[DD-PBE0 on HSE06 geometries] wurtzite AlN (P63mc), C on N's site next to Hf on Al's site, charge -1, spin 1/2, about Cs symmetry, nucleus: C with 3 Al at 1.90 to 1.91 Å and 1 Hf at 2.05 Å, part of the defect, 2.05 Å from the atom with the most spin: Voronoi atomic spin population ρ = 0.019 electrons
[r²SCAN] zircon-type ZrSiO4, silver interstitial defect: shortest Ag–O bond length, q = +3 = 1.95 Å, shortest Ag–O bond length, q = +2 = 2.03 Å, shortest Ag–O bond length, q = +1 = 2.14 Å, shortest Ag–O bond length, q = -1 = 2.26 Å
[HSE] Si2N2O (Cmc21), Al on Si's site next to F on O's site, in its lowest form at each charge (remark: the pair may not be bound; not checked against measurements): charge-state transition level (0/2-) referenced to the VBM = 4.86 eV, pressure coefficient of ε(0/-2) − EV = 2 meV/GPa, pressure coefficient of the depth of the (0/-2) charge transition level below the conduction band edge = 56 meV/GPa
[BEEF-vdW on rev-vdW-DF2 geometries] bare rutile TiO2(110), ordered monolayer of the alcohol C10H5F17O (R-OH → RO* + H*, R = 1H,1H,2H,2H-perfluorodecyl, H* on a surface anion), 2.09 molecules/nm², 2 per cell (remark: not checked against measurements; sensitive to the slab's thickness): grafting energy per molecule from the vapour onto the ungrafted surface (favourable when negative) = -1.73 eV
[rev-vdW-DF2] bilayer of GaSe-type Ga2SSe (S-Ga-Ga-Se from the bottom) on ZrS2 in AbC AbbA stacking, anion positions in capital letters, lowest plane first, strained to remove the lattice mismatch (remark: not checked against measurements): out-of-plane potential difference (top minus bottom, in vacuum) = 290.5 mV, interlayer shear mode frequency in the rigid-layer approximation = 19.2 1/cm, layer-breathing mode (LBM) frequency for rigid layers = 34.1 1/cm
[RPBE] Ni substitution for Si at the (131) TB of C54 TiSi2, area per solute 0.73 nm², axis convention a < b < c (remark: not checked against measurements): ΔW_sep per solute atom (Rice-Wang), as-cleaved solute site, negative for embrittlement = 0.55 eV
[LC-ωPBE-D3(BJ)/SMD//B3LYP-D4] Hf–N bond cleavage in HfF3-NHHf(OH)3 (a cluster model of an oxidized hafnium nitride surface) by HF in aqueous solution, 3 added explicit waters, c(etchant) = 1 mol/L, via initial addition of the new group to the metal (remark: this method missed its lab check; the change with temperature is unreliable; the metal has fewer neighbors than in many solids, so may react far more easily than its film; the metal may hold too few waters; ωB97M-V's barriers on metals are below measured ones; forms with a further bridge, which can be much lower, were left out): base-10 logarithm of the per-bond Eyring rate in s⁻¹ at 80 °C and an etchant concentration of 1 mol L⁻¹ = 2.0
[optB88-vdW//rev-vdW-DF2] the reaction acac* → CH3C(CH)O* + CH3CO* on Co/Si-terminated CoSi2(110), acac: acetylacetonate (remark: the same calculation in rev-vdW-DF2 missed its lab check): activation energy (Ea) relative to the adsorbed reactant state = 0.61 eV
[r²SCAN ΔSCF] β-Ga2O3 (C2/m), missing oxygen atom next to gallium-site beryllium, charge -1, on the O site with 3 Ga at 1.84 to 1.94 Å and the Ga site with 6 O at 1.94 to 2.07 Å, atom: Be with 3 O at 1.58 to 1.61 Å, part of the defect (remark: such values missed their lab check, which had only other elements; functionals differ on Be's initial-state shifts): initial-state contribution to the Be 1s core-level shift relative to substitutional Be on the Ga site in charge state -1 = 0.43 eV, final-state contribution to the Be 1s core-level shift relative to Be on the Ga site in charge state -1 = 0.18 eV
[r²SCAN on HSE06 geometries] hexagonal La2O3 (P-3m1), lanthanum-site iron, charge +2, spin 7/2, about Cs symmetry, nucleus: La with 7 O at 2.34 to 2.72 Å, 3.41 Å from the atom with the most spin, mean of 2 alike: Voronoi atomic spin population ρ = 0.002 electrons
[r²SCAN] AlPt (P213), unsupported 4.88-nm-thick nanosheet with (100) faces, made, 40 atomic layers thick, both Al/Pt surface layers 0.92 Å above the subsurface Al/Pt layer as cut: electronic density of states at the Fermi energy, N(EF) = 0.122 states/(eV atom)
[HSE06 on r²SCAN geometries] amorphous In-Ga oxide (In:Ga = 2:1), O atom (bonded to 3 Ga at 1.85 to 2.02 Å), defect-free, quenched sample 3 (remark: such values missed their lab check; a learned potential made the glass): ¹⁷O NMR quadrupolar coupling parameter C_Q = 4.16 MHz
[r²SCAN ΔSCF on r²SCAN+rVV10 geometries] fluorinated monoclinic HfO2(-111), with 18.3 F per nm², Si atom (bonded to 4 F) of intact adsorbed SiF4, coverage 0.76 per nm² (remark: its lab check passed, but had no case like this; the surface is metastable, as it has a lower form): EB(Si 2p3/2) (adsorbate-free surface E_vac = 0, calibrated to one experimental line) = 111.59 eV
[r²SCAN+rVV10] (101)-oriented alpha-cristobalite SiO2 with a silanol number of 4.9 OH/nm2 (all single silanols), reaction Sn-O-H* + SiH(NMe2)3 → Sn-O-SiH(NMe2)2* + HNMe2 (next cycle's ligand exchange; following O-H* + SnCl4 → O-SnCl3* + HCl and then O-SnCl3* + H2O → O-SnCl2(OH)* + HCl and then O-SnCl2(OH)* + H2O → O-SnCl(OH)2* + HCl and then O-SnCl(OH)2* + H2O → O-Sn(OH)3* + HCl; the grafted Sn is bonded to one O and one OH of the surface), lateral cell size 1.63 nm² (remark: the starting surface has a lower form): length of the newly formed Si–O bond in the product = 1.62 Å, length of the newly formed H–O bond in the product = 0.99 Å
[B2GP-PLYP-D3(BJ)//ωB97X-D3(BJ)] gas-phase dissociation Zr(OMe)3(OSiMe3) → Zr(OMe)2(OSiMe3) + OCH3 (remark: not checked against measurements): energy required to break the bond at T = 0 K = 4.96 eV
[PBE0-D3(BJ)/SMD//B3LYP-D4] the aqueous cleavage of the Si-O bond of SiF2-O in the ring SiF2O(SiH2O) (a cluster model of strained SiO2) by HF with H3O⁺, 3 further explicit waters, etchant at 1 mol/L, its parts already together, associative path (remark: this method missed its lab check): G_rel of the reactant complex (RC) at 25 °C, with the infinitely separated reactants set to zero = 30.1 kJ mol⁻¹, free energy of the adduct intermediate relative to the isolated reactants at 25 °C = -34.9 kJ mol⁻¹, Gibbs energy ΔG of the post-reactive complex relative to the reactants at infinite separation (25 °C) = -94.4 kJ mol⁻¹
[PBEsol on HSE06 geometries] alpha-Al2O3 (R-3c), missing aluminum atom next to aluminum-site yttrium, charge 0, spin 1/2, about C1 symmetry, nucleus: Al with 6 O at 1.86 to 1.97 Å, part of the defect, 3.64 Å from the atom with the most spin (remark: a lower, rearranged state exists; the isotropic part lacks core polarization): ²⁷Al Fermi contact coupling A_iso = -1.09 MHz, axial part b of the aluminum-27 hyperfine interaction (A∥ = A_iso + 2b) = 0.28 MHz
[r²SCAN molecular dynamics] Si–H-terminated 4H-SiC(0001) (one H on each outermost Si), recoil ejection of C from the surface, single trajectory, 19.69 eV given to the C 2.10 Å lower than the top atom of the slab (4 C-Si bonds to the surface), directed 25° off the outward normal along a random unobstructed azimuth, 0.98 nm² lateral cell, 0 K: ΔE_pot(t = 35.49 fs) = 14.45 eV, ΔE_pot(t = 47.46 fs) = 16.06 eV, ΔE_pot(t = 60.97 fs) = 16.69 eV, ΔE_pot(t = 77.66 fs) = 16.13 eV
[rev-vdW-DF2] 5-atom Bi cluster on clean Ge(100), p(2×2) asymmetric-dimer reconstruction, lowest total energy among the structures sampled, no cluster-surface reaction (remark: the same calculation in r2SCAN+rVV10 missed its lab check): Eb/n relative to isolated gas-phase atoms (positive = bound) = 2.97 eV, binding energy relative to separate adsorbed clusters of 3 and 2 atoms (positive if bound) = 0.03 eV
[GGA-PBEsol] H/Si(001)-(2×1) (fully covered apart from the reacting sites), band of the symmetric Ge-H stretch of GeH3 bonded to Si (one mode per cell) at the reacting site after the step Ge2H6(g) → GeH3* + GeH3* (at the two atoms of one dimer (bare Si and bare Sn)), A_cell = 2.4 nm² (remark: not checked against measurements; the product may have lower forms): out-of-plane IR intensity per cell = 20 km/mol
[DD-RSH-CAM] 1T-HfS2, nitrogen interstitial defect: shortest N–S bond length, q = +1 = 1.60 Å, shortest N–S bond length, q = 0 = 1.64 Å, shortest N–S bond length, q = -1 = 1.68 Å
[TASK] N on O's site near the interface of Al2O3 on GaN(0001), 4.6 Å into the amorphous Al2O3 from interface 2, the N face, (000-1), of GaN against Al2O3, at a site bonded to 3 Al (remark: one site in one model; the same calculation in HSE06 missed its lab check): (+1/0) charge transition level above the VBM of GaN = 0.64 eV, (0/-1) charge transition level above the VBM of GaN = 1.09 eV
[HSE06 on r²SCAN geometries] amorphous InGaO_x (In/Ga = 1/5), O atom (bonded to 3 Ga at 1.83 to 1.86 Å), non-defective cell, melt-quench realization 8 (remark: such values missed their lab check; a learned potential made the glass): ¹⁷O NMR quadrupolar coupling parameter C_Q = 5.30 MHz
[r²SCAN-D4/SMD//B3LYP-D4] cleavage of the Cd–Se bond by aqueous OH⁻ in the Cd(OH)(H2O)2-SeH cluster model of CdSe, 3 more waters included explicitly, 1 mol dm⁻³ etchant, proceeds by hydrolysis (remark: this method missed its lab check; the change with temperature is unreliable; the metal has fewer neighbors than in many solids, so may react far more easily than its film; the metal may hold too few waters; ωB97M-V's barriers on metals are below measured ones): base-10 logarithm of the per-bond Eyring rate in s⁻¹ at 80 °C and an etchant concentration of 1 mol L⁻¹ = 3.8